Computed values

crystal, space group, method, result
C14H13NO6, P-1, r²SCAN + SOC, spin-splitting energy ΔE (VB) 0.00 meV; valence-band linear Rashba/Dresselhaus spin-splitting coefficient 0.00 eV Å; spin-orbit-induced spin splitting in the conduction band 0.00 meV; SOC-induced spin-splitting parameter α (conduction band) 0.00 eV Å
C10H13NO, P2_1, r²SCAN+rVV10, E_f -0.2 eV per atom